First-principles data

alpha-vanadium pentoxide (Pmmn), H_{O} (1-fold site), 5% H by r2SCAN meta-GGA => net spin moment of the cell 1 μB, largest spin moment on one atom 0.324 μB